monoclinic MgGaTlSe2Te2 (space group C2, monoclinic) by r2SCAN (remark: without LO-TO splitting) -> highest Γ-point phonon frequency 258 cm⁻¹
hexagonal NaIBr2 (space group P6_3/mmc, hexagonal) by HISS -> bulk modulus K 12 GPa
tetragonal FrCsAt2 (space group P4/mmm, tetragonal), (001) in-plane biaxial strain of -0.8% by SCAN0 -> computed E_gap 4.53 eV
rhombohedral ordered SrTe0.25Se0.75 (space group R-3m, rhombohedral) by r2SCAN (remark: without LO-TO splitting) -> highest Γ-point phonon frequency 186 cm⁻¹
monoclinic BaSrCaTeO6 (space group Cm, monoclinic) by PBEsol -> electron effective mass 0.50 m0
tetragonal TiTaWRu (space group P4mm, tetragonal) by PBEsol -> bulk modulus K 243 GPa
tetragonal LaLuScCd3 (space group I4/mmm, tetragonal) by HSE06 -> volume 25.7 Å^3/atom
tetragonal ordered Al0.5In0.375Ga0.125 (space group P4/mmm, tetragonal) by PBEsol -> computed E_gap 0.00 eV
monoclinic NaLiZrSe3 (space group C2/m, monoclinic) by HSE06 -> computed E_gap 1.87 eV
trigonal HgZn7S6Te2 (space group P3m1, trigonal) by r2SCAN -> electron effective mass 0.17 m0
tetragonal YZnSn2 (space group P4/nmm, tetragonal), (001) in-plane biaxial strain of +1% by PBEsol -> wavenumber of the lowest-lying optical phonon at the Brillouin zone centre (negative if imaginary) 55.40 cm⁻¹
La2YGe (space group P4/mmm) by r2SCAN -> mass per unit volume 6.538 g/cc, nearest-neighbor distance averaged over all atoms 3.322 Å, unit cell dimension a 4.699 Å, lattice parameter c 5.055 Å, average distance from the Ge site to its 12 nearest neighbors 3.408 Å